Simulation summary

With r2SCAN+rVV10, we obtain for Sr2Pd3PtBi4 (No. 115) a Fermi-level DOS projected onto Sr 4d orbitals (per eV per Sr atom) of 0.38, a Fermi-level DOS projected onto Pd 4d orbitals (per eV per Pd atom) of 0.27, a Fermi-level DOS projected onto Pt 5d orbitals (per eV per Pt atom) of 0.38, a Fermi-level DOS projected onto Bi 6s orbitals (per eV per Bi atom) of 0.048 and a Fermi-level DOS projected onto Bi 6p orbitals (per eV per Bi atom) of 0.50.

With r2SCAN, we obtain for WFe6Al5 (No. 65) a Fermi-level DOS projected onto W 5d orbitals (per eV per W atom) of 0.20, a Fermi-level DOS projected onto Fe 3d orbitals (per eV per Fe atom) of 0.85 and a Fermi-level DOS projected onto Al 3p orbitals (per eV per Al atom) of 0.093.

With r2SCAN, we obtain for La2Ta2O5Se2 (I4/mmm) a Fermi-level DOS projected onto La 5d orbitals (per eV per La atom) of 0.20, a Fermi-level DOS projected onto La 4f orbitals (per eV per La atom) of 0.16, a Fermi-level DOS projected onto Ta 5d orbitals (per eV per Ta atom) of 0.99, a Fermi-level DOS projected onto O 2p orbitals (per eV per O atom) of 0.051 and a Fermi-level DOS projected onto Se 4p orbitals (per eV per Se atom) of 0.034.

Calculations on V2RuIr5 (No. 55) with r2SCAN yield a Fermi-level DOS projected onto V 3d orbitals (per eV per V atom) of 0.49, a Fermi-level DOS projected onto Ru 4d orbitals (per eV per Ru atom) of 0.78 and a Fermi-level DOS projected onto Ir 5d orbitals (per eV per Ir atom) of 0.52.

With r2SCAN, we obtain for Pd2O3 (palladium(III) oxide) (No. 65) a Fermi-level DOS projected onto Pd 4d orbitals (per eV per Pd atom) of 0.43 and a Fermi-level DOS projected onto O 2p orbitals (per eV per O atom) of 0.17.

With r2SCAN, we obtain for Sm3Mn4Sn4 (No. 71) a Fermi-level DOS projected onto Sm 5d orbitals (per eV per Sm atom) of 0.80, a Fermi-level DOS projected onto Mn 3d orbitals (per eV per Mn atom) of 0.54, a Fermi-level DOS projected onto Sn 5s orbitals (per eV per Sn atom) of 0.012 and a Fermi-level DOS projected onto Sn 5p orbitals (per eV per Sn atom) of 0.14.

With r2SCAN, we obtain for MgCu2Au (No. 59) a Fermi-level DOS projected onto Cu 3d orbitals (per eV per Cu atom) of 0.076 and a Fermi-level DOS projected onto Au 5d orbitals (per eV per Au atom) of 0.057.

With r2SCAN, we obtain for KNb4O6 (No. 123) a Fermi-level DOS projected onto Nb 4d orbitals (per eV per Nb atom) of 0.59 and a Fermi-level DOS projected onto O 2p orbitals (per eV per O atom) of 0.055.

Calculations on C9H13EuN4O9 (P-1) with r2SCAN+rVV10 yield a Fermi-level DOS projected onto Eu 5d orbitals (per eV per Eu atom) of 0.009, a Fermi-level DOS projected onto Eu 4f orbitals (per eV per Eu atom) of 3.33, a Fermi-level DOS projected onto C 2p orbitals (per eV per C atom) of 0.14, a Fermi-level DOS projected onto O 2p orbitals (per eV per O atom) of 0.039, a Fermi-level DOS projected onto N 2p orbitals (per eV per N atom) of 0.13 and a Fermi-level DOS projected onto H 1s orbitals (per eV per H atom) of 0.00.

With r2SCAN, we obtain for CaZnF5 (No. 15) a Fermi-level DOS projected onto Ca 3d orbitals (per eV per Ca atom) of 0.026, a Fermi-level DOS projected onto Zn 3d orbitals (per eV per Zn atom) of 0.44 and a Fermi-level DOS projected onto F 2p orbitals (per eV per F atom) of 0.23.

Calculations on PtAu8Zn2 (No. 12) with r2SCAN yield a Fermi-level DOS projected onto Pt 5d orbitals (per eV per Pt atom) of 0.43, a Fermi-level DOS projected onto Au 5d orbitals (per eV per Au atom) of 0.093 and a Fermi-level DOS projected onto Zn 3d orbitals (per eV per Zn atom) of 0.005.

With r2SCAN, we obtain for Sc5MgAs6 (No. 12) a Fermi-level DOS projected onto Sc 3d orbitals (per eV per Sc atom) of 0.13, a Fermi-level DOS projected onto As 4s orbitals (per eV per As atom) of 0.003 and a Fermi-level DOS projected onto As 4p orbitals (per eV per As atom) of 0.29.